Computed values

tetragonal LaOBiS2, 2D form, 1-layer slab; DFT (LDA); electron affinity: 4.63 eV
HfZrPtS6, neutral antisite S on the Pt sublattice (SPt) in a sheet, 36-atom host supercell; vdW-DF2 (remark: doubtful); electron affinity: 5.10 eV
monoclinic Mg2Cd2HgTeSe4(100) [C2], 19.4 Å thick; HSE06@PBE (remark: doubtful: the cells may differ in a second way, such as a distortion that only some of them made, so their differences needn't come from the stated change); electron affinity: 4.51 eV
InAlN2 [P3m1], (11-20) surface, 8.3 Å film; DFT-PBEsol; electron affinity: 4.48 eV
YNbO4 [P2/c], (001) surface, 7.9 Å film; HSE06@PBE; electron affinity: 2.80 eV
monoclinic ordered InSe0.5S0.5 [Cm], 2D form, 1-layer slab; PBE+D3(BJ) (remark: doubtful); electron affinity: 4.36 eV
rhombohedral ordered Ga0.75Al0.25As(11-20) [R3m], 8.0 Å thick; DFT-PBEsol; electron affinity: 4.13 eV
orthorhombic AlBN2(010) [Pmc21], 20.1 Å thick; DFT-PBEsol; electron affinity: 3.13 eV
YSc4N5 [C2/m], (100) surface, 18.8 Å film; DFT (LDA); electron affinity: 3.61 eV
monoclinic YCN(010) [C2/m], 3.7 Å thick; DFT-r2SCAN; electron affinity: 4.09 eV
hexagonal La2O3 [P-3m1], (0001) surface, 12.1 Å film; DFT-PBE; electron affinity: 1.42 eV [measured: La2O3 (P-3m1): electron affinity 1.9 eV]
4H-silicon carbide(10-10) [P63mc], 10.7 Å layer with hydrogen surface passivation; HSE03; electron affinity: 2.16 eV
trigonal indium(III) sulfide [P-3m1], 2D form, 2-layer slab; PBE+D3; electron affinity: 5.97 eV
orthorhombic TaNbO5(100) [Pmn21], 3.8 Å thick; DFT (LDA); electron affinity: 4.31 eV
monoclinic BeHgZnTe3(010) [Cm], 8.5 Å thick; DFT-r2SCAN; electron affinity: 3.47 eV
ZnO (zinc(II) oxide), (10-10) slab, 5.6 Å thick; DFT-PBEsol; electron affinity: 4.60 eV [measured: electron affinity 4.6 eV (single crystal, (10-10) face, sputtered and annealed, extrapolated to time zero after annealing, ARUPS)]